First-principles data

1. zircon-type holmium orthovanadate, (110) face, 5.0 Å film: PET-OMat-S+D3(BJ) (machine-learned potential) surface energy 0.9 J m⁻²
2. WTa2Si2 [P4/mbm]: GGA-PBEsol (remark: without LO-TO splitting) top zone-centre optical mode 477 cm⁻¹
3. CoGd2BaO5 [Immm], Cu dopant on a Co site, 1 in 4: GGA-PBEsol ΔE_sub 0.3 eV
4. Al4Pd5Mg [P4/mmm], (101) face, 8.9 Å film: r²SCAN surface energy 1.8 J m⁻²